{"compound": "iridium silicide Ir₃Si", "space_group": "Cmcm, no. 63", "method": "r2SCAN", "heat of formation [eV/atom]": -0.32, "experimental value": "Ir3Si (I4/mcm): formation enthalpy -36.7 kcal/mol (298 K)"}
{"compound": "cesium barium hafnium nitride CsBaHf₆N₉", "space_group": "P312, no. 149", "method": "r2SCAN", "heat of formation [eV/atom]": -1.67}
{"compound": "nickel copper zinc silicide Ni₄CuZnSi₇", "space_group": "Imma, no. 74", "method": "r2SCAN", "heat of formation [eV/atom]": -0.21}
{"compound": "ScTi3Ni12", "space_group": "Im-3m", "method": "r2SCAN", "heat of formation [eV/atom]": -0.44}
{"compound": "Y₂SnC₄N₈", "space_group": "P2₁/m, no. 11", "method": "r2SCAN", "heat of formation [eV/atom]": -0.64}
{"compound": "ZrCl₃ (zirconium(III) chloride)", "space_group": "P6₃/mcm, no. 193", "method": "r²SCAN+D3", "heat of formation [eV/atom]": -2.09, "experimental value": "ZrCl3 (phase not stated): formation enthalpy -171 kcal/mol (298 K)"}
{"compound": "indium aluminum sulfide InAlS₃", "space_group": "P6₁, no. 169", "method": "HSE06", "heat of formation [eV/atom]": -0.96}
{"compound": "ordered Ba₀.₂₅Sr₀.₇₅Ni", "space_group": "P3m1, no. 156", "method": "r2SCAN", "heat of formation [eV/atom]": -0.02}
{"compound": "La2BiO2", "space_group": "I4/mmm", "method": "r2SCAN", "heat of formation [eV/atom]": -2.93}
{"compound": "K2ZnS2", "space_group": "Ibam", "method": "r2SCAN", "heat of formation [eV/atom]": -1.27}
{"compound": "barium tantalum fluoride BaTaF₇", "space_group": "Pa3̄, no. 205", "method": "r²SCAN+rVV10", "heat of formation [eV/atom]": -3.91}
{"compound": "intermetallic CoRuPd", "space_group": "R3̄m, no. 166", "method": "r2SCAN", "heat of formation [eV/atom]": 0.10}